At the r2SCAN+rVV10 level, a wurtzite Al0.67Sc0.33N(0001) capacitor with short-circuited Mo(110) electrodes (8 cation planes thick, ordered alloy with zigzag chains of the rarer cation, bcc Mo strained to fit the film, abrupt single-domain model, with Sc in place of all the outermost cations at its top interface, polarized away from the top interface) (remark: not checked against measurements; carriers spilled into the film in r2SCAN+rVV10, so barriers and fields reflect a pinned band edge, not the interface) shows an out-of-plane electric field in the film (negative if it opposes the polarization) of 11.9 MV/cm.
According to self-consistent HSE06 on r2SCAN+rVV10 geometries, a shorted capacitor of polar (Pca21) HfO2 (001) between NiO2-ended LaNiO3(001) electrodes (8 cation planes thick, cubic perovskite LaNiO3 strained to fit the film, abrupt single-domain model, polarization counted from cubic fluorite) (remark: not checked against measurements; the electrode is strained by up to 6.6%; an electrode reconstructed; sensitive to spin; a band edge is near the Fermi level in r2SCAN+rVV10, so carriers may spill into the film; a hybrid is unreliable in the metal) has an out-of-plane electric field in the film (negative if it opposes the polarization) of -1.5 MV/cm.
At the r2SCAN+rVV10 level, a short-circuited Pd(111)/ZrO2(001)/Pd(111) capacitor with a polar Pca2_1 film (8 cation planes thick, fcc Pd strained to fit the film, abrupt single-domain model, polarization counted from cubic fluorite) (remark: not checked against measurements; the electrode is strained by up to 5.9%) shows an out-of-plane electric field in the film (negative if it opposes the polarization) of 3.9 MV/cm.
According to RPBE on r2SCAN+rVV10 geometries, a shorted capacitor of polar (Pca21) Hf0.5Zr0.5O2 (001) between Ta-ended TaN(111) electrodes (8 cation planes thick, ordered alloy, rock-salt TaN strained to fit the film, abrupt single-domain model, polarization counted from cubic fluorite, with 1 O removed for each outermost cation at its top interface, polarized away from the top interface) (remark: not checked against measurements) has an out-of-plane electric field in the film (negative if it opposes the polarization) of 1.9 MV/cm.